First-principles data

formula & space group & case & expt. & method & remark & result \\
\hline
BN & P$\bar{6}$m2 & freestanding sheet, 1 layer thick & - & rev-vdW-DF2 & doubtful: two programs disagree under rev-vdW-DF2 & effective mass of electrons 0.95 m_e \\
LuBiAl$_2$O$_6$ & R3 & - & - & r²SCAN & - & volume per atom 10.5 Å³ per atom \\
AlBP$_2$ & C2/m & sulfur atom occupying a phosphorus lattice site (next to 1 Al, 2 B and 1 P), site fraction 1/24 & - & r2SCAN+rVV10 & - & substitution energy 0.89 eV \\
ZB GaAs & - & - & band gap = 1.42 eV (sphalerite, 298 K) & PBE+D3(BJ) & doubtful: the gap is so narrow that the bands may be crossed or inverted & computed smallest valence-to-conduction band gap at the same k-point 0.067 eV \\
Al2PSb & P3m1 & (11-20) surface, 18.4 Å film & - & LDA & doubtful: it includes the strain energy of another functional's geometry & surface energy per unit area 0.58 J/m² \\
Li2CrO4 & Cmcm & neutral O vacancy (2-fold site), 28-atom cell & - & GGA-PBEsol & - & computed width of the largest electronic gap close to E$_F$ 1.936 eV; computed occupied-unoccupied gap 0.073 eV \\
AgAl$_3$ & P$\bar{1}$ & neutral silver self-interstitial, 32-atom host supercell & - & GGA-PBE & - & average DOS within approximately ±0.4 eV of the Fermi level 0.349 states/eV per atom \\
PtPdSi$_2$ & P2$_1$/m & neutral platinum on the palladium site, 32-atom host supercell & - & GGA-PBE & - & average DOS within approximately ±0.4 eV of the Fermi level 0.272 states/eV per atom \\
CsCNS & Pnma & boron atom occupying a carbon lattice site, dopant: B, 25% & - & SCAN & - & total magnetic moment per cell 1 μ_B; max. atomic spin moment m$_s$ 0.459 μ_B \\
ThFeB4 & Cmmm & - & - & r²SCAN & - & volume per atom 10.7 Å³ per atom \\
PbS & P63mc & (11-20) surface, 4.1 Å film & PbS (Fm-3m): ionisation energy = 5 eV (photoemission threshold) & GGA-PBEsol & - & VBM depth below vacuum 4.88 eV \\
ordered Al$_{0.75}$In$_{0.25}$N & Pm$\bar{3}$m & - & - & GGA-PBEsol & - & Γ-point frequency of the computational cell's topmost phonon branch 736.1 cm-1; AlN–InN mixing energy (Fm$\bar{3}$m endmembers as reference) 255.5 meV per atom \\